Calculated properties

Crystal; Space group; Method; Energy separation of the spin-split valence bands [meV]; α (VB spin splitting) [eV Å]; Conduction band spin-splitting energy [meV]; Coefficient α of the linear-in-k spin splitting in the conduction band [eV Å]
AuSbTe; C2/c; r²SCAN + SOC; 0.00; 0.00; 0.00; 0.00
V2Sr2O7; C2/m; r²SCAN + SOC; 0.00; 0.00; 0.00; 0.00